{"formula": "K4SiGeP4", "sg": "I222, #23", "xc": "GGA-PBEsol", "electron effective mass m* [m_e]": 0.96}
{"formula": "LaGaF6", "sg": "R-3", "xc": "GGA-PBEsol", "electron effective mass m* [m_e]": 0.81}